FeN2 [Pnnm], on the lattice of RuN2 | PBEsol+DMFT | theoretical band gap 0.00 eV
NiRh$_{4}$ [No. 87], 10 GPa | HSE03 | lowest Γ-point phonon frequency excluding acoustic modes (imaginary reported as negative) 156.1 cm⁻¹
ZnIrPt$_{2}$ [No. 65], at the lattice parameters of Pt$_{2}$NiZn | hybrid DFT (HSE06) | theoretical band gap 0.00 eV
ordered BeHg$_{0.5}$Zn$_{0.5}$S$_{2}$ [No. 8] | hybrid DFT (HSE06) | ΔH$_{f}$ -0.79 eV/atom